With HSE06 hybrid DFT, we obtain for a sheet of GeO a conduction band minimum below the vacuum level of 2.9 eV.

Calculations on a 2D slab of VReS₄ with DFT (PBEsol) yield a conduction band minimum below the vacuum level of 4.6 eV.

Calculations on a 2D slab of WMoS₂Se₂ (isotropic in-plane strain of -0.8%) with r2SCAN meta-GGA yield a conduction band minimum below the vacuum level of 3.7 eV.

Calculations on a 2D slab of GeBi₂Te₄ (ΔL/L_0 = +1% along the in-plane direction orthogonal to a shortest lattice vector, other dimensions clamped) with DFT (PBE) (remark: doubtful) yield a conduction band minimum below the vacuum level of 4.4 eV.